Calculated properties

orthorhombic Al2Ga2P3Sb in Amm2, orthorhombic by DFT (PBEsol) => wavenumber of the lowest-lying optical phonon at the Brillouin zone centre (negative if imaginary) 47.77 cm-1, κl,avg (300 K) 22.08 W/(m K), isotropic average of the lattice thermal conductivity tensor at 300 K in the absence of isotopic disorder 22.56 W/(m K)
tetragonal Al6AsP5 in P-4m2, tetragonal, +0.8% uniaxial strain along [001] by DFT (PBEsol) => wavenumber of the lowest-lying optical phonon at the Brillouin zone centre (negative if imaginary) 76.18 cm-1, κl,avg (300 K) 42.12 W/(m K), κL (⊥ c, 300 K) 48.15 W/(m K), phonon thermal conductivity along the c-axis at 300 K 30.06 W/(m K), isotropic average of the lattice thermal conductivity tensor at 300 K in the absence of isotopic disorder 42.12 W/(m K)